When a neutral vacant aluminum site (VAl) in RuCuAl4 in I422 (pure-element reservoirs, 24-atom supercell) is calculated with vdW-DF-cx (remark: doubtful: it includes the strain energy of another functional's geometry), the ΔEf is 1.9 eV. When neutral oxygen at an interstitial site (O_i) in Cd3ZnS3Se in Ima2 (pure-element reservoirs, 32-atom supercell) is calculated with DFT (PBEsol), the ΔEf is -0.1 eV. When a neutral aluminum-on-nickel antisite (AlNi) in TiNi2Al3 in P-3m1 (pure-element reservoirs, 24-atom supercell) is calculated with LAK (remark: doubtful: it includes the strain energy of another functional's geometry), the ΔEf is 0.4 eV. We ran DFT (PBE) on a neutral vacant cobalt site (VCo) in B20 cobalt monosilicide (in the cobalt-rich limit, using a cell of 32 atoms) (remark: doubtful: it includes the strain energy of another functional's geometry) and found that its ΔEf is 1.2 eV. We ran DFT (PBEsol) on a neutral vacant zinc site (VZn) (site 3 of 6) in Zn6S4SeTe in P3m1 (pure-element reservoirs, 36-atom supercell) and found that its ΔEf is 2.9 eV. When a neutral Sn interstitial in SiSn in P3m1 (36-atom cell, Si-rich) is calculated with DFT (PBEsol) (remark: doubtful: it includes the strain energy of another functional's geometry), the ΔEf is 1.5 eV. When a neutral O interstitial in cotunnite-type CaH2 in Pnma (48-atom cell, H-rich) is calculated with DFT-LDA (remark: doubtful: it includes the strain energy of another functional's geometry), the ΔEf is -4.3 eV. When a neutral In-on-Sc antisite in Sc2InN3 in I4/mmm (30-atom cell, from the pure elements) is calculated with PET-OMat-S (machine-learned potential), the ΔEf is 4.5 eV. We ran r2SCAN+D4 on a neutral N-on-P antisite in Al4N3P in P-43m (64-atom cell, from the pure elements) and found that its ΔEf is -3.6 eV. When neutral interstitial hafnium (Hf_i) in monoclinic hafnium oxide (in the oxygen-rich limit, using a cell of 24 atoms) is calculated with WC (remark: doubtful: it includes the strain energy of another functional's geometry), the ΔEf is 15.9 eV. When a neutral molybdenum-on-titanium antisite (MoTi) in Ti2WMoAl12 in I4/mmm (pure-element reservoirs, 32-atom supercell) is calculated with DFT (PBEsol), the ΔEf is 0.5 eV. We ran MACE-MPA-0 (machine-learned potential) on a neutral vacant phosphorus site (VP) in LaFe4P12 in Im-3 (pure-element reservoirs, 34-atom supercell) and found that its ΔEf is 2.9 eV. When a neutral nickel-on-silicon antisite (NiSi) (site 1 of 2) in CoNiSi2 in Pmn21 (32-atom supercell, -1.5% in-plane biaxial strain, (100)-oriented in the ordered crystal's frame, pure-element reservoirs) is calculated with DFT (PBEsol), the ΔEf is 2.8 eV. We ran DFT (PBE) on a neutral vacant strontium site (VSr) in SrMg2 in P63/mmc (in the magnesium-rich limit, using a cell of 36 atoms) (remark: doubtful: it includes the strain energy of another functional's geometry) and found that its ΔEf is 1.3 eV. We ran PBE+D3(BJ) on a neutral vacant silicon site (VSi) (site 1 of 7) in SnSi7C8 in Pm (pure-element reservoirs, 32-atom supercell) (remark: doubtful: it includes the strain energy of another functional's geometry) and found that its ΔEf is 7.4 eV. We ran revTPSS on a neutral vacant carbon site (VC) (next to 4 Si) in HfSi4C5 in I-4 (pure-element reservoirs, 40-atom supercell) (remark: doubtful: it includes the strain energy of another functional's geometry) and found that its ΔEf is 3.7 eV. When a neutral vacant oxygen site (VO) in alpha-quartz germanium dioxide (in the germanium-rich limit, using a cell of 27 atoms) is calculated with DFT (PBEsol), the ΔEf is 0.6 eV. When a neutral bromine-on-platinum antisite (BrPt) in PtPBr in P3m1 (pure-element reservoirs, 27-atom supercell) is calculated with optB88-vdW (remark: doubtful: it includes the strain energy of another functional's geometry), the ΔEf is 1.2 eV. We ran MACE-MPA-0 (machine-learned potential) on neutral hydrogen at an interstitial site (H_i) in Ba2ZrTiO6 in P4mm (pure-element reservoirs, 30-atom supercell) and found that its ΔEf is 0.3 eV. When neutral interstitial bromine (Br_i) in BeBr2 (beryllium bromide) in P3121 (in the beryllium-rich limit, using a cell of 27 atoms) is calculated with DFT-LDA (remark: doubtful: it includes the strain energy of another functional's geometry), the ΔEf is 2.3 eV. We ran DFT (PBEsol) on a neutral cerium-on-aluminum antisite (CeAl) in CeAl2 (cerium dialuminide) in Fd-3m (in the aluminum-rich limit, using a cell of 24 atoms) and found that its ΔEf is 3.0 eV. When a neutral vacant germanium site (VGe) in GeSi3 in P3m1 (in the germanium-rich limit, using a cell of 36 atoms) is calculated with DFT-LDA, the ΔEf is 3.2 eV. When a neutral vacant carbon site (VC) (next to 3 Nb and 3 Ti) in NbTi3C4 in R-3m (pure-element reservoirs, 32-atom supercell) is calculated with DFT-LDA, the ΔEf is 0.8 eV. When a neutral Mo vacancy in NbMoS4 in P-3m1 (36-atom cell, from the pure elements) is calculated with PBE+D3(BJ), the ΔEf is 6.3 eV. We ran PET-OMat-S (machine-learned potential) on neutral helium at an interstitial site (He_i) in Si6Ge5C in Cm (pure-element reservoirs, 36-atom supercell) and found that its ΔEf is 1.1 eV. When a neutral vacant arsenic site (VAs) in CaAuAs in P63/mmc (pure-element reservoirs, 24-atom supercell) is calculated with r2SCAN meta-GGA (remark: doubtful), the ΔEf is 2.5 eV. We ran rVV10 on a neutral molybdenum-on-sulfur antisite (MoS) (site 2 of 10) in W4MoS10 in Cm (pure-element reservoirs, 30-atom supercell) and found that its ΔEf is 5.0 eV. We ran MACE-MPA-0 (machine-learned potential) on a neutral sulfur-on-tin antisite (SSn) in NbSnS2Se2 in P3m1 (pure-element reservoirs, 24-atom supercell) (remark: doubtful: it includes the strain energy of another functional's geometry) and found that its ΔEf is 2.3 eV. When a neutral vacant calcium site (VCa) (next to 6 Ge) in CaGaGe in P63/mmc (pure-element reservoirs, 36-atom supercell) is calculated with DFT (PBE) (remark: doubtful: it includes the strain energy of another functional's geometry), the ΔEf is 2.3 eV. We ran DFT (PBE) on a neutral titanium-on-niobium antisite (TiNb) in TiNbC2 in R-3m (pure-element reservoirs, 28-atom supercell) and found that its ΔEf is -0.5 eV. We ran DFT (PBE) on a neutral Ti-on-Ta antisite in TaTi3Si2Ge2 in Pmmm (32-atom cell, from the pure elements) and found that its ΔEf is -0.7 eV. When a neutral vacant silicon site (VSi) (site 2 of 2) in Na2Si2Se5 in Cmcm (pure-element reservoirs, 36-atom supercell) is calculated with PET-OMat-S (machine-learned potential), the ΔEf is 3.6 eV.